DFT results

## Nd$_2$Ta$_2$O$_7$Cl$_2$ (space group C2/m, #12)
r²SCAN results
wavenumber of the highest-lying longitudinal polar phonon: 907 1/cm